Computed values

| crystal | case | functional | remark | change in transition-state energy from the clean surface, with both energies relative to the gas [eV] |
|---|---|---|---|---|
| reaction Ni(iPr-amd)2* → Ni(iPr-amd)* + iPr-amd* on Al/Ni-terminated NiAl(110) precovered with 4.9 C2H5 per nm² | 1.64 nm² cell, iPr-amd: N,N'-diisopropylacetamidinate | rev-vdW-DF2 | this method missed its lab check on clean surfaces' barriers; the barrier may be too high, as the path starts above the reactants' lowest state; the clean surface was searched harder than the layer; it binds differently on the clean surface | 4.10 |
| reaction MoO2(acac)2* → MoO(acac)2* + O* on Mo(110) precovered with 4.6 O per nm² | 1.75 nm² cell, acac: acetylacetonate | optB88-vdW//rev-vdW-DF2 | the same calculation in rev-vdW-DF2 missed its lab check on clean surfaces' barriers; the barrier may be too high, as the path starts above the reactants' lowest state; the saddle has no imaginary mode on a rigid slab; it binds differently on the clean surface | 0.78 |
| reaction Rh(C2H4)2(acac)* → Rh(C2H4)(acac)* + C2H4* on Rh(111) precovered with 5.7 NH per nm² | 1.57 nm² cell, acac: acetylacetonate | optB88-vdW//rev-vdW-DF2 | the same calculation in rev-vdW-DF2 missed its lab check on clean surfaces' barriers; the barrier may be far too high, as the path may not begin at the reactant's lowest pose; DFT didn't follow the whole path; it binds differently on the clean surface; the clean surface's value is doubtful | 2.01 |
| reaction Ru(PhEt)(chd)* → Ru(chd)* + PhEt* on Ru(0001) precovered with 3.8 NH per nm² | 1.59 nm² cell, PhEt: ethylbenzene, chd: 1,3-cyclohexadiene | optB88-vdW//rev-vdW-DF2 | the same calculation in rev-vdW-DF2 missed its lab check on clean surfaces' barriers; the clean surface's value is doubtful | 0.38 |